Simulation summary

Q: What does PBEsol give for BaPd$_{2}$As$_{2}$ in C2/m, #12 (at 3 GPa)?
A: The enthalpy with the I4/mmm phase taken as zero is -27.28 meV per atom.

Q: What does RPA@r²SCAN give for MoCo$_{2}$Ti in P4/mmm, #123 (at 10 GPa)?
A: The enthalpy with the I4/mmm phase taken as zero is 4.81 meV per atom.

Q: What does HSE06+D3(BJ) give for HgI in Pm$\bar{3}$m, #221 (at 0.5 GPa) (remark: doubtful: it includes the strain energy of another functional's geometry)?
A: The enthalpy with the I4/mmm phase taken as zero is 287.6 meV per atom.